MACE-MPA-0 (machine-learned potential) run on Hf4Co2NiPt [Pm], at 10 GPa finished: cell volume per atom = 15.9 Å³/atom
PBEsol+D3(BJ) run on cubic rubidium trifluorocadmate [Pm-3m] finished: electron effective mass m* = 0.42 m0
MACE-MPA-0+D3(BJ) (machine-learned potential) run on Ca3Sc2O6 [I4/mmm] finished: lowest ω_opt(Γ) (< 0 if imaginary) = -108.5 cm-1
HSE06 run on Ta2MnPt9 [P4/mmm] finished: magnetization M = 0.42 μB per atom
r2SCAN run on Ta2Co [I4/mcm], uniaxially strained by -0.8% along [001] (remark: doubtful: the average over energy may be far from the value at the Fermi level itself, and can even change the other way) finished: density of states within about 0.2 eV of the Fermi energy = 0.816 states/eV per atom
r2SCAN run on niobium gallium carbide MAX phase [P6_3/mmc], uniaxially strained by -1% along [0001] finished: cell volume per atom = 14.4 Å³/atom
PBEsol run on Fr2TeCl6 [Fm-3m] finished: lowest ω_opt(Γ) (< 0 if imaginary) = 35.57 cm-1, average electronic part of the relative permittivity = 3.405, onset of the high-absorption region (α ≥ 10/μm) = 2.917 eV, 589 nm reflectivity = 15.49 %, 589 nm refractive index = 2.298, absorption index k at 589 nm = 0.000
r2SCAN run on TaMoRh2 [P4/mmm], P = 2.5 GPa finished: a = 2.781 angstrom, cell parameter along the c axis = 23.20 angstrom, ρ = 13.40 g/cm3, mean nearest-neighbor separation = 2.745 angstrom, shortest Ta–neighbor distance in the first coordination shell = 2.773 angstrom, maximum first-shell Ta–neighbour separation r_max = 2.798 angstrom
PBEsol run on gamma-magnesium dihydride, uniaxially strained by -0.8% along [010] finished: electron effective mass m* = 0.52 m0
r2SCAN0 run on zinc-blende cadmium monosulfide finished: calculated E_g = 3.10 eV; vs measured: band gap = 2.4 eV (sphalerite)
LDA run on Be2Si2P3Bi [C2] (remark: doubtful: the gap is so narrow that the bands may be inverted) finished: electron effective mass m* = 0.22 m0
r2SCAN run on Ti3Pt4Bi4 [I-42m], (100) biaxial strain, ε = +2% finished: cell volume per atom = 23.2 Å³/atom